Q: What does TASK give for trigonal Sb6SeTe8 [P3m1]?
A: The hole effective mass m_h* harmonically averaged over directions is 0.102 mₑ.

Q: What does TASK give for rhombohedral BeCd3Te3S [R3m]?
A: The hole effective mass m_h* harmonically averaged over directions is 0.559 mₑ.